In5P2As3 in R3m
functional: PET-MAD-S 1.6 (machine-learned potential)
remark: without LO-TO splitting
highest Γ-point phonon frequency: 323 cm-1

GeSc₂Te₄ in I4̄m2, (100) face, 8.9 Å thick film
functional: DFT-PBEsol
calculated smallest direct gap: 0.659 eV